When crystalline Hf3WN4 on top of amorphous hafnium oxide is calculated with r²SCAN with HSE06 band edges (remark: a learned potential made the glass; doubtful), the hole barrier is 3.475 eV.